Calculated properties

With r2SCAN+D3, we obtain for a (20$\bar{1}$)-oriented surface of Hg$_{2}$SO$_{4}$F$_{2}$ [C2/c] a depth of the valence band maximum below the vacuum level in semilocal DFT of 7.79 eV and a χ (semilocal DFT) of 6.35 eV.
With r2SCAN+rVV10, we obtain for GeTa$_{4}$S$_{8}$ [P6$_{3}$/mmc] a magnetic moment per atom of 0.0 μB per atom.
Calculations on Na$_{2}$La$_{2}$AgB$_{3}$O$_{9}$ [Amm2] with HSE06 yield a calculated VBM–CBM gap of 4.6 eV.
With r²SCAN, we obtain for PdNiSi$_{2}$ [P2$_{1}$/m] a volumetric mass density of 6.84 g/cm³, an energy above the convex hull of competing phases of 40 meV per atom and a D(E$_{F}$) of 0.32 per eV per atom.
Calculations on a (0001)-oriented surface of BeCu$_{3}$Mg$_{3}$ [P3m1] (slab: large) with r²SCAN yield an adsorption energy E$_{ads}$ of Cl at the r2SCAN level of -1.98 eV, an OH adsorption energy using the regularized-restored SCAN (r²SCAN) functional of -1.86 eV and a ΔE(Cl*) − ΔE(OH*) computed with r2SCAN of -0.12 eV.
Calculations on bismuth thiophosphate [Ibca] with r2SCAN+rVV10 yield a ΔE$_{f}$ of -0.4 eV/atom.
Calculations on Zn$_{7}$Pt$_{48}$Ni$_{7}$Y$_{2}$ [Fm$\bar{3}$m] with r²SCAN yield a V/N of 15 Å³ per atom.
Calculations on Na$_{23}$LiGe$_{2}$Si$_{9}$O$_{36}$ [P1] with HSE06 yield a ΔE$_{f}$ of -2.2 eV/atom.
Calculations on Ga$_{4}$Sb$_{3}$As [P6$_{3}$mc] with HSE06 yield a calculated smallest direct band-gap energy E$_{g}$,dir of 0.73 eV and a calculated electronic band gap E$_{g}$ with SOC included of 0.51 eV. Experimentally, GaAs0.25Sb0.75 (alloy, F-43m) has a band gap of 0.68 eV (polycrystal, 300 K, optical).
Calculations on Zn(OH)2 [P-3m1] with r2SCAN+U, scaled to measurement yield a Mn²⁺ emission energy (r2SCAN+U) of 1.64 eV.
Calculations on a (320)-oriented surface of wurtzite-derived zinc titanium nitride with r²SCAN (remark: may be polar) yield a surface energy of 1.9 J/m².
With r2SCAN, against HSE06's band edges, we obtain for nitrogen substituting for oxygen in RaSiO$_{3}$ [C2/c] a deepest defect energy level (above the VBM or below the CBM, whichever is closer) of 2.37 eV, a photon energy ħω_max at the maximum of the defect emission band of 2.21 eV and a classical carrier capture barrier ΔE$_{b}$ of 1.05 eV.
With r²SCAN, we obtain for Ni$_{2}$Sb [P4/nmm] a magnetic moment per atom of 0.0 μB per atom.
With r2SCAN+rVV10, we obtain for Dy$_{2}$Cs$_{2}$SeS$_{3}$ [R$\bar{3}$m] a volumetric mass density of 5.42 g/cm³ and an energy above the convex hull of competing phases of 12 meV per atom.
With r²SCAN, we obtain for PtMgTeO$_{6}$ [P$\bar{3}$1c] a V/N of 11 Å³ per atom.
Calculations on Si$_{2}$Te$_{2}$SeS [C2] with the study of doping limits (r2SCAN+rVV10, against HSE06's band edges) yield a p-type Fermi level limit above E$_{v}$ of -0.59 eV.
With r²SCAN, we obtain for a (001)-oriented surface of VZn$_{4}$Mg$_{11}$S$_{16}$ [I4/mmm] a surface energy of 0.4 J/m².
Calculations on the (221) surface of Ba2CuNbO6 [Fm-3m] with r²SCAN yield a surface energy of 1.1 J/m².
With r2SCAN+rVV10, we obtain for In$_{20}$IrSb$_{19}$ [I$\bar{4}$] an elastic shear modulus of 22 GPa and a Young's modulus of 57 GPa.
With r2SCAN+rVV10, we obtain for CdMg$_{2}$TeSe$_{2}$ [Imm2] a V/N of 29 Å³ per atom.
With r2SCAN+rVV10, we obtain for Cd5Se4S [P3m1] a B$_{0}$ of 55 GPa.
Calculations on TiNbNi6 [Fm-3m] with a learned potential, on a structure that the potential relaxed and DFT didn't yield a volume of the MLFF-optimized structure without DFT optimization of 11.86 Å³ per atom, an E$_{f}$ (MLIP energy and geometry, not DFT-relaxed) of -0.284 eV/atom and a ΔE$_{MLIP}$ vs. competing phases (MLIP-relaxed, not DFT-relaxed) of 81 meV per atom.
Calculations on CsGe$_{4}$Nb$_{16}$Te$_{16}$ [P4/m] with r2SCAN+rVV10 yield an area-weighted mean surface energy from the Wulff construction of 0.20 J/m², a percentage area of the main crystallographic form in the equilibrium habit of 63 %, a flatness of the equilibrium crystal shape of 1, an elongation of the equilibrium crystal shape of 7.4, an equilibrium crystal shape (ECS) sphericity Ψ of 0.64 and a formation energy at a particle size of 5 nm of -0.566 eV/atom.
Calculations on Ba$_{3}$PtV$_{4}$P$_{8}$O$_{32}$ [P1] with r2SCAN+U (remark: the magnetic order is undecided) yield a volume magnetization μ$_{0M}$ of 0.04 T.
With r²SCAN, we obtain for Zn3BeO4 [I-42m] a volumetric mass density of 5.42 g/cm³, an energy above the convex hull of competing phases of 39 meV per atom and an energy of cohesion of 4.38 eV/atom.
With r²SCAN, we obtain for Hf$_{2}$CaN$_{3}$ [P$\bar{3}$m1] a volumetric mass density of 9.75 g/cm³, an energy above the convex hull of competing phases of -10 meV per atom, an energy of cohesion of 6.72 eV/atom and a D(E$_{F}$) of 0.17 per eV per atom.
With r2SCAN+U+rVV10, we obtain for W$_{7}$TaMnCa$_{7}$O$_{32}$ [P1] a V/N of 13 Å³ per atom.
With HSE06, we obtain for RbNa2Al4Hf6N13 [P-3m1] a calculated VBM–CBM gap of 2.2 eV.
Calculations on ReTa$_{11}$Ge$_{24}$ [C222] with r²SCAN yield a B$_{0}$ of 166 GPa.
Calculations on Ga$_{3}$Al$_{2}$O$_{10}$As [C2/m] with r2SCAN+rVV10 yield a V/N of 11 Å³ per atom.
With r²SCAN, we obtain for the (130) surface of NaMoO3 [Cmcm] a vacuum work function of 4.4 eV.
Calculations on a (201)-oriented surface of PdBa$_{2}$H$_{4}$ [Pnma] with r2SCAN+rVV10 yield a surface energy of 0.6 J/m².